First-principles data

Zn3WN4 (I-42m)
functional: derived from a calculation of effective masses (r2SCAN on LDA's structure, without spin-orbit coupling)
mean effective mass ratio max(m_e*, m_h*)/min(m_e*, m_h*): 1.64